Calculated properties

- SiMe3(OMe) adsorbed on Ru(0001), with a quarter layer of O in hcp hollows (2×2), associative (non-dissociative) adsorption at 0.99 nm⁻²: r2SCAN+rVV10 shortest bond from adsorbate H to surface Ru 2.08 Å, largest change in Si-O bond length on adsorption 0.028 Å, largest change in C-H bond length on adsorption 0.027 Å, largest change in C-O bond length on adsorption 0.018 Å